First-principles data

According to DFT (LDA), a sheet of HfTiSe3Te [Pm] (1 layer) (remark: doubtful) has a work function of 5.25 eV.

According to PET-OMAD-S (machine-learned potential), Pd5Sn2 [Ibam, No. 72] has a volume per atom of 16.4 Å^3/atom.

At the SOGGA level, the ordered Hg0.8Zn0.2S (100) surface [I-4m2, No. 119] (6.1 Å film) shows a calculated band gap of 0.96 eV.

At the OFR2 level, O7SV4 [Imm2, No. 44] (close pair) (remark: doubtful: it includes the strain energy of another functional's geometry) shows a pair interaction energy E_int (negative values indicate attraction) of -0.062 eV.

At the DFT (PBEsol) level, C4NbTa2Ti [I-4m2, No. 119] (remark: without LO-TO splitting) shows a highest-frequency Γ mode without LO–TO splitting of 666 cm⁻¹.

According to DFT (PBEsol), NiPtRh6 [Cmmm, No. 65] (remark: doubtful: it relaxed to a cell whose proportions differ from the given one's by over 8%) has a bulk modulus B of 284 GPa.

At the DFT (PBEsol) level, a Pb-on-Al substitution (next to 8 Al and 4 W) in Al5RuW2 [P4/mmm, No. 123] (1 in 20) shows a DOS near EF (about ±0.4 eV) of 0.646 states/eV per atom.

At the DFT (PBEsol) level, N5Nb4 [I4/m, No. 87] shows a DOS near EF (about ±0.4 eV) of 0.236 states/eV per atom.

According to rVV10, a neutral Sb interstitial in InSbCl6 [P312] (24-atom cell) (remark: doubtful) has a net spin magnetization integrated over the cell of 0.333 Bohr magnetons and a largest atomic spin magnetic moment of 0.061 Bohr magnetons.

At the TASK level, a two-dimensional (2D) nanosheet of HS2Ta [R3m, No. 160] (2 layers) shows an ionization potential of 6.66 eV.

According to DFT (r2SCAN), a Cl-on-I substitution in gold(I) iodide (AuI) [Fddd, No. 70] (1 in 16) (remark: doubtful: it includes the strain energy of another functional's geometry) has a substitution energy of -0.26 eV.

According to DFT (PBEsol), the Al3CoTi4 (010) surface [Cm, No. 8] (4.5 Å film) has a magnetic moment of 0.03 μ_B/atom.

According to DFT (PBEsol), Sc4Nb4Bi3As [Amm2] has a formation energy from the elements of -0.48 eV atom⁻¹.

At the mBEEF level, a neutral Ir interstitial in Y2IrNi3As4 [P-4m2] (30-atom cell) (remark: doubtful: a label or description may not fit the structure that was computed) shows a DOS near EF (about ±0.4 eV) of 0.431 states/eV per atom.

At the HSEsol level, the (100) surface of W2IrRh [I4/mmm] (3.9 Å film) (remark: doubtful) shows a work function of 4.63 eV.

According to DFT (r2SCAN), the (001) surface of Nb6Mo5Pt [Immm] (20.3 Å film) has an average nearest-neighbor distance of 2.745 Å, a film thickness t from the outermost nuclear positions of 18.15 Å and a separation of the closest pair of atoms of 2.675 Å.